SmBi₂O₄Cl in P4/mmm by r2SCAN meta-GGA (remark: doubtful: the cell isn't fully relaxed) => softest optical mode frequency at q = 0 (negative if unstable) 57.15 cm^-1
Zr₄PdZn in P4/mmm by r2SCAN meta-GGA => ρ_calc 7.378 g cm⁻³, mean nearest-neighbor separation 2.906 angstrom, lattice parameter a 3.317 angstrom, unit-cell parameter c 10.98 angstrom, average of the 8 shortest interatomic distances from the Zn site 2.906 angstrom